Simulation summary

Formula & Symmetry & Functional & Remark & Lowest zone-center optical phonon frequency (negative if imaginary) [cm⁻¹] \\
\hline
AgBi$_3$S$_6$ & P$\bar{1}$ & r²SCAN & doubtful: differences from other cells or methods may come from unequal k-meshes, smearings or other settings & 31.00 \\
HgP$_4$Sn$_2$Zn & I$\bar{4}$ & r²SCAN & - & 54.26 \\
As$_4$Ga$_3$In$_2$Sb & Imm2 & r²SCAN & - & 39.36 \\
Al$_4$As$_5$Ga$_4$P$_3$ & Cm & MACE-MPA-0 (machine-learned potential) & - & 61.71 \\